Computed values

initially bare GaAs(110), after adsorbing 8.9 HCl per nm², 1.35 nm² cell | r²SCAN+rVV10 (remark: a rebuilt layer, which a real surface needn't reach) | initial-state mean Bader charge of the surface gallium atoms that go on to bond 1 added Cl: 0.70 e | mean net atomic charge (Bader) after modification, surface Ga with 1 added Cl neighbours: 1.03 e | initial mean bond distance to back-bonded As neighbors, intact bonds, for surface Ga that takes up 1 added Cl: 2.438 Å | final mean length of surviving Ga–As back bonds at surface Ga coordinated by 1 added Cl: 2.444 Å
Ge(110) with top-site H termination (one H per top Ge atom) and 8.8 Cl per nm² substituted for H, 1.36 nm² cell | r²SCAN+rVV10 | initial-state mean Bader charge of the surface germanium atoms that go on to bond 1 added Cl: 0.31 e | mean net atomic charge (Bader) after modification, surface Ge with 1 added Cl neighbours: 0.51 e | mean d(Ge–Ge) of intact back bonds, pre-modification, surface Ge receiving 1 added Cl: 2.433 Å | mean interatomic distance along intact Ge–Ge back bonds in the modified surface, for surface Ge binding 1 added Cl: 2.415 Å